{"compound": "clean TiN(100) versus amorphous SiO2 with a surface OH density of 4.1 per nm²", "system": "initial uptake of tricarbonyl(cycloheptatriene)molybdenum after the inhibitor butanethiol (100 Pa; a layer with a one-molecule gap in each cell wherever it stays), precursor at 10 Pa", "method": "transition-state theory on optB88-vdW//r2SCAN+rVV10 (no better than guessing on published processes)", "remark": "r2SCAN+rVV10 missed its lab check on sticking probabilities; first steps on ideal surfaces, not a film's selectivity; one patch of a glass that a learned potential made; the limits are for a further step that takes 1 s or no time; the slab has a lower form; this approach missed its lab check on selectivity; uptake on SiO2 may be too low; uptake on TiN(100) is rough", "lower-bound estimate of the decadic logarithm of the uptake-rate ratio of TiN(100) to SiO2 at 150 °C": -35.4, "lower-bound estimate of the decadic logarithm of the uptake-rate ratio of TiN(100) to SiO2 at 250 °C": -27.2, "lower-bound estimate of the decadic logarithm of the uptake-rate ratio of TiN(100) to SiO2 at 350 °C": -23.1, "upper limit of lg(R_TiN(100)/R_SiO2) at T = 150 °C": -31.7, "upper limit of lg(R_TiN(100)/R_SiO2) at T = 250 °C": -23.6, "upper limit of lg(R_TiN(100)/R_SiO2) at T = 350 °C": -18.0}